First-principles data

Task: estimate the LDA result for Ag3Rh3Ir6Al4 intermetallic [Cm] (cell parameters taken from Ag3Rh3Co6Al4).
Answer: N(E) within ~0.4 eV of E_F 0.769 states/eV per atom

Q: What does rev-vdW-DF2 give for Tl8Al [I4/mmm]?
A: The N(E) within ~0.2 eV of E_F is 0.458 states/eV per atom.